Calculated properties

At the r2SCAN+rVV10//rev-vdW-DF2 level, the reaction Mo(PhEt)2* + O* → Mo(PhEt)* + cyclo[C(CH2CH3)(O)CHCHCHCHCH]* on Mo(321) (PhEt: ethylbenzene) (remark: the same calculation in rev-vdW-DF2 missed its lab check; close to its periodic image, so may depend on the cell's size; the saddle is only one stage's, and another may be higher; DFT didn't follow the whole path) shows an energy barrier measured from the isolated adsorbed reactants of 2.44 eV. According to RPBE//rev-vdW-DF2, the reaction Ru(cymene)* + O* → Ru* + cyclo[C(CH(CH3)2)CHCHC(CH3)(O)CHCH]* on Ru(10-11) (cymene: p-cymene) (remark: the saddle is only one stage's, and another may be higher; DFT didn't follow the whole path) has an energy barrier measured from the isolated adsorbed reactants of 2.96 eV. According to optB88-vdW//rev-vdW-DF2, the reaction Ir(EtCp)(cod)* + O* → Ir(EtCp)* + cyclo[CH(O)CH2CH2CHCHCH2CH2CH]* on Ir(111) (cod: 1,5-cyclooctadiene) (remark: the same calculation in rev-vdW-DF2 missed its lab check; the path may rise further; only an estimate, as no saddle converged) has an energy barrier measured from the isolated adsorbed reactants of 0.31 eV.